Compound; Method; Remark; Result
cubic NiAl(110) covered by cubic NbC(100); r²SCAN+rVV10; -; "ideal work of separation (W_sep) 2.03 J/m²; shortest film–substrate distance 2.09 Å; ΔΦ (NbC relative to NiAl) -1.26 eV"
cubic ZnGa₂O₄(111) covered by rhombohedral Ba₃As₂O₈(0001); r²SCAN+rVV10; -; "ideal work of separation (W_sep) 1.97 J/m²; shortest film–substrate distance 1.92 Å; interface dipole potential -2.10 eV"
monoclinic SrSiO₃(101̄) covered by tetragonal CaZnF₄(112); r²SCAN+rVV10; -; "ideal work of separation (W_sep) 1.03 J/m²; shortest film–substrate distance 1.90 Å; interface dipole potential -0.114 eV"
cubic ZnGa₂O₄(110) covered by orthorhombic NiSb₂(110); r²SCAN+rVV10; this method failed a lab check: work of separation; ideal work of separation (W_sep) 1.09 J/m²
Fm-3m Cs2ZrCl6(100) on 4H SiC(11-20); r²SCAN+rVV10; -; "ideal work of separation (W_sep) 0.306 J/m²; shortest film–substrate distance 2.30 Å; interface dipole potential -2.44 eV"
cubic ZrN(100) covered by orthorhombic Cu₂GeTe₃(010); r²SCAN+rVV10; -; "ideal work of separation (W_sep) 0.930 J/m²; shortest film–substrate distance 2.99 Å; ΔΦ (Cu₂GeTe₃ relative to ZrN) 2.57 eV"
P63/mmc Sr(10-10) on P21/c Pt5Se4(001); r²SCAN+rVV10; -; "ideal work of separation (W_sep) 2.40 J/m²; shortest film–substrate distance 2.86 Å; ΔΦ (Sr relative to Pt₅Se₄) -2.74 eV"
cubic ZnS(110) covered by cubic ZrC(100), fit 2; r²SCAN+rVV10; this method failed a lab check: work of separation; ideal work of separation (W_sep) 0.801 J/m²